Computed values

Task: estimate the r2SCAN result for a neutral carbon vacancy (site 1 of 4) in HfTi5C3 (space group C2/m) (36-atom cell, from the pure elements).
Answer: E_form 2.58 eV

Q: What does MACE-MPA-0 (machine-learned potential) give for a neutral gold-on-tin antisite defect (next to 4 Au and 8 Pd) in Pd7Au6Sn3 (space group P4/mmm) (32-atom cell, from the pure elements)?
A: The E_form is 1.00 eV.

Q: What does HSE06 give for a neutral germanium-on-nickel antisite defect (4-fold site) in Y2Ni3IrGe4 (space group P-4m2) (30-atom cell, from the pure elements) (remark: doubtful: it includes the strain energy of another functional's geometry)?
A: The E_form is 1.45 eV.

Task: estimate the HSE06 result for a neutral Cu vacancy in Ni5CuGe2 (space group Pbam) (32-atom cell, from the pure elements) (remark: doubtful: it includes the strain energy of another functional's geometry).
Answer: E_form 0.88 eV

Q: What does r2SCAN give for a neutral Ge-on-Hf antisite in Hf2SnGeO8 (space group P2/m) (24-atom cell, from the pure elements) (remark: doubtful)?
A: The E_form is 6.40 eV.

Task: estimate the PBEsol result for a neutral lead vacancy (site 4 of 6) in Pb6SSe2Te3 (space group P3m1) (36-atom cell, from the pure elements).
Answer: E_form 1.99 eV

Task: estimate the r2SCAN result for a neutral niobium vacancy (next to 6 N) in Nb2CN (space group P-6m2) (32-atom cell, from the pure elements).
Answer: E_form 3.27 eV

Task: estimate the LDA result for a neutral gallium vacancy (site 4 of 7) in Ga7PAs6 (space group Cm) (42-atom cell, from the pure elements) (remark: doubtful: it includes the strain energy of another functional's geometry).
Answer: E_form 3.31 eV

Q: What does r2SCAN+D3(BJ) give for a neutral magnesium vacancy in MgSe2 (space group Pnnm) (24-atom cell, Se-rich)?
A: The E_form is 1.75 eV.

Task: estimate the PBEsol result for a neutral Mo vacancy in Mo3S3I (space group R-3) (28-atom cell, from the pure elements).
Answer: E_form 2.53 eV

Q: What does MS1 give for a neutral Ag vacancy (site 3 of 3) in Pd2Ag5 (space group C2/m) (28-atom cell, Ag-rich) (remark: doubtful: it includes the strain energy of another functional's geometry)?
A: The E_form is 1.20 eV.

Task: estimate the r2SCAN+SOC result for a neutral Fe vacancy in Fe3Sn7 (space group Im-3m) (40-atom cell, Sn-rich).
Answer: E_form 0.55 eV

Task: estimate the HSE06 result for a neutral gallium-on-indium antisite defect in InGa2AlP4 (space group I-4) (40-atom cell, from the pure elements) (remark: doubtful: it includes the strain energy of another functional's geometry).
Answer: E_form -0.36 eV

Task: estimate the MACE-MPA-0 (machine-learned potential) result for a neutral selenium interstitial in CsKSeF6 (space group P312) (27-atom cell, from the pure elements).
Answer: E_form 2.62 eV

Task: estimate the PBEsol result for a neutral As vacancy (site 5 of 6) in In4GaBAs6 (space group P1) (36-atom cell, from the pure elements).
Answer: E_form 1.37 eV

Task: estimate the HSE06 result for a neutral selenium vacancy (site 4 of 5) in Ti3Se5 (space group P-1) (32-atom cell, Ti-rich) (remark: doubtful: it includes the strain energy of another functional's geometry).
Answer: E_form 1.46 eV

Q: What does rMS-RPBEl give for a neutral Nb-on-Ru antisite in ZrNbRu2 (space group P4/mmm) (32-atom cell, from the pure elements) (remark: doubtful: it includes the strain energy of another functional's geometry)?
A: The E_form is -0.06 eV.

Task: estimate the r2SCAN+SOC result for a neutral arsenic-on-palladium antisite defect in La2PdAs2 (space group P6_3/mmc) (30-atom cell, from the pure elements) (remark: doubtful: it includes the strain energy of another functional's geometry).
Answer: E_form 1.44 eV

Q: What does PBEsol give for a neutral oxygen vacancy in Cd2OS (space group Cmc2_1) (32-atom cell, from the pure elements)?
A: The E_form is 2.53 eV.

Task: estimate the PET-OMat-S (machine-learned potential) result for a neutral titanium vacancy in La5Ti2O12 (space group C2/m) (38-atom cell, from the pure elements).
Answer: E_form 14.19 eV

Q: What does r2SCAN+SOC give for a neutral carbon-on-boron antisite defect (next to 2 B and 1 C) in LuB2C (space group Pbam) (32-atom cell, from the pure elements) (remark: doubtful: it includes the strain energy of another functional's geometry)?
A: The E_form is 1.32 eV.

Task: estimate the HSE06 result for a neutral yttrium-on-zinc antisite defect in YRhZn (space group P31m) (27-atom cell, from the pure elements) (remark: doubtful: it includes the strain energy of another functional's geometry).
Answer: E_form 0.51 eV

Q: What does HSE06 give for a neutral yttrium vacancy (next to 7 Pd, 6 Y and 1 Zn) in Y3Pd2Zn (space group P-3m1) (36-atom cell, from the pure elements) (remark: doubtful: it includes the strain energy of another functional's geometry)?
A: The E_form is 1.10 eV.

Task: estimate the HSE06 result for a neutral platinum-on-silicon antisite defect (site 1 of 3) in Ca2PtPd3Si4 (space group P-4m2) (40-atom cell, from the pure elements) (remark: doubtful: it includes the strain energy of another functional's geometry).
Answer: E_form -0.03 eV